low quartz (silica), H$_{\mathrm{i}}$–As$_{\mathrm{Si}}$ pair, charge -1, spin 1/2, about C1 symmetry, nucleus: H with 1 O at 0.97 Å, part of the defect, 2.55 Å from the atom with the most spin by HSE06 hybrid DFT (remark: this charge is never the stable one) → ¹H isotropic hyperfine coupling constant -0.12 MHz, electron–nuclear dipolar coupling A$_{dip}$ of ¹H (A∥ = A$_{iso}$ + 2A_dip) 3.95 MHz, N↑ − N↓ in the atom's Voronoi cell 0.016 electrons